Calculations on a Ga atom (bonded to 5 O; 3.89 Å from the defect) at an O vacancy (charge +2; the missing O was bonded to 1 In, 1 Ga and 2 Zn; nearest metals Ga at 1.9 Å, In at 2.1 Å, Zn at 2.5 Å, Zn at 2.5 Å and In at 3.7 Å) in a-InGaZnO4 obtained at a quenching rate of 3 K ps⁻¹ with LAK on r2SCAN geometries (remark: such values missed their lab check; a learned potential made the glass) yield a ⁷¹Ga quadrupole coupling constant (C_Q) of 21.5 MHz.